Calculated properties

| Crystal | Space group | Method | Remark | Energy of mixing ΔE_mix (reference states: LaPd4In2 and LaPd4Al2, both in space group I4/mmm) [meV per atom] |
|---|---|---|---|---|
| LaPd4AlIn | I-4m2 | HSE06 | doubtful: it includes the strain energy of another functional's geometry | 13.7 |